Calculated properties

When Al1 B4 C4 Li1 [Cmce] is calculated with diffusion Monte Carlo on cohesion (with LDA's fixed nodes), the DMC cohesive energy is 6.16 eV/atom.

We ran diffusion Monte Carlo on cohesion (with LDA's fixed nodes) on dolomite (calcium magnesium carbonate) and found that its DMC cohesive energy is 5.88 eV/atom.

When LiBe2AlP2Se [P63] is calculated with diffusion Monte Carlo on cohesion (with LDA's fixed nodes), the DMC cohesive energy is 3.72 eV/atom.

We ran diffusion Monte Carlo on cohesion (with LDA's fixed nodes) on rock salt lithium iodide and found that its DMC cohesive energy is 2.92 eV/atom. Experimentally, LiI (Fm-3m) has a cohesive energy of 529 kJ/mol (heats of formation).

When magnesium metaborate (MgB₂O₄) [C2/c] is calculated with diffusion Monte Carlo on cohesion (with LDA's fixed nodes), the DMC cohesive energy is 6.32 eV/atom.

We ran diffusion Monte Carlo on cohesion (with LDA's fixed nodes) on B6 Be13 C2 Si3 [I-43m] and found that its DMC cohesive energy is 4.57 eV/atom.

When Br1 C2 Li3 [Cm] is calculated with diffusion Monte Carlo on cohesion (with LDA's fixed nodes), the DMC cohesive energy is 4.20 eV/atom.

We ran diffusion Monte Carlo on cohesion (with LDA's fixed nodes) on F2 O2 Te1 [P2₁/c] and found that its DMC cohesive energy is 3.14 eV/atom.

We ran diffusion Monte Carlo on cohesion (with LDA's fixed nodes) on BaP [P-62m] and found that its DMC cohesive energy is 3.79 eV/atom.

We ran diffusion Monte Carlo on cohesion (with LDA's fixed nodes) on BaI2 [P42/mnm] and found that its DMC cohesive energy is 3.62 eV/atom. In experiments on BaI2 (Pnma), the cohesive energy is 244.8 kcal/mol, or 3.539 eV per atom (298 K).

We ran diffusion Monte Carlo on cohesion (with LDA's fixed nodes) on Ba3 Se5 Si1 [P6₃mc] and found that its DMC cohesive energy is 4.41 eV/atom.

We ran diffusion Monte Carlo on cohesion (with LDA's fixed nodes) on tetragonal barium carbide and found that its DMC cohesive energy is 5.79 eV/atom.

When Al2Se3 [Cc] is calculated with diffusion Monte Carlo on cohesion (with LDA's fixed nodes), the DMC cohesive energy is 4.01 eV/atom. As measured, Al2Se3 (phase not stated) has a cohesive energy of 3.93 eV per atom (heats of formation).

We ran diffusion Monte Carlo on cohesion (with LDA's fixed nodes) on rhombohedral Al4C3 [R-3m] and found that its DMC cohesive energy is 5.52 eV/atom.

When (NH4)4P4O12 [Cmce] is calculated with diffusion Monte Carlo on cohesion (with LDA's fixed nodes), the DMC cohesive energy is 4.25 eV/atom.

We ran diffusion Monte Carlo on cohesion (with LDA's fixed nodes) on cesium hexafluorosilicate (Cs₂SiF₆) [Fm-3m] and found that its DMC cohesive energy is 4.71 eV/atom.

When calcium carbide (CaC₂) [I4/mmm] is calculated with diffusion Monte Carlo on cohesion (with LDA's fixed nodes), the DMC cohesive energy is 5.87 eV/atom.

We ran diffusion Monte Carlo on cohesion (with LDA's fixed nodes) on Ba1 N2 Si1 [Cmce] and found that its DMC cohesive energy is 5.40 eV/atom.

When Br3 C2 I3 Rb8 [R-3m] is calculated with diffusion Monte Carlo on cohesion (with LDA's fixed nodes), the DMC cohesive energy is 3.21 eV/atom.

We ran diffusion Monte Carlo on cohesion (with LDA's fixed nodes) on barium antimonate (BaSb₂O₆) [P-31m] and found that its DMC cohesive energy is 4.80 eV/atom.

We ran diffusion Monte Carlo on cohesion (with LDA's fixed nodes) on antimony trioxide (Sb₂O₃) [Fd-3m] and found that its DMC cohesive energy is 4.13 eV/atom. In the lab, Sb2O3 (phase not stated) shows a cohesive energy of 4.14 eV per atom (heats of formation).

We ran diffusion Monte Carlo on cohesion (with LDA's fixed nodes) on C3 Cl2 O6 [R-3c] and found that its DMC cohesive energy is 4.87 eV/atom.

When As2 Cs2 Si1 [Ibam] is calculated with diffusion Monte Carlo on cohesion (with LDA's fixed nodes), the DMC cohesive energy is 3.04 eV/atom.

When C1 Cs5 I4 [P-1] is calculated with diffusion Monte Carlo on cohesion (with LDA's fixed nodes), the DMC cohesive energy is 3.10 eV/atom.

When SiSeBr2 [Pna21] is calculated with diffusion Monte Carlo on cohesion (with LDA's fixed nodes), the DMC cohesive energy is 3.31 eV/atom.

We ran diffusion Monte Carlo on cohesion (with LDA's fixed nodes) on vacancy-ordered double perovskite Rb₂ZrI₆ and found that its DMC cohesive energy is 3.16 eV/atom.

When cubic arsenic trioxide is calculated with diffusion Monte Carlo on cohesion (with LDA's fixed nodes), the DMC cohesive energy is 4.09 eV/atom. Experimentally, As4O6 (Fd-3m) has a cohesive energy of 4.1007 eV per atom (arsenolite, 0 K).

When cubic dicalcium silicide is calculated with diffusion Monte Carlo on cohesion (with LDA's fixed nodes), the DMC cohesive energy is 3.28 eV/atom.

We ran diffusion Monte Carlo on cohesion (with LDA's fixed nodes) on B4 N4 Se3 [P2] and found that its DMC cohesive energy is 5.64 eV/atom.

When antimony trifluoride (SbF₃) [Ama2] is calculated with diffusion Monte Carlo on cohesion (with LDA's fixed nodes), the DMC cohesive energy is 3.76 eV/atom. In experiments on it, the cohesive energy is 3.66 eV per atom (heats of formation).

We ran diffusion Monte Carlo on cohesion (with LDA's fixed nodes) on Br3 C1 K4 N1 O1 [Pnma] and found that its DMC cohesive energy is 3.91 eV/atom.

We ran diffusion Monte Carlo on cohesion (with LDA's fixed nodes) on Al(H2PO4)3 [R3c] and found that its DMC cohesive energy is 4.81 eV/atom.